Crystal  Symmetry  Case  Method  Calculated bandgap [eV]
V4Cr3Fe  No. 5  -  hybrid DFT (HSE06)  0.00
MgAlGaO4  Cmc21  -  DFT-PBEsol  3.74
RuRh2  No. 71  -  MS2  0.00
SrMgZnGa2  No. 119  under 3 GPa  HISS  0.00
CsCuSe  No. 63  +1.2% uniaxial deformation along [100]  optPBE-vdW  1.63
Sc2TiCu3  No. 65  -  DFT (r2SCAN)  0.00
NaSrLaBr6  No. 143  -  evGW@r²SCAN  7.08
In3VSe4  I-43m  -  DFT-PBEsol  1.12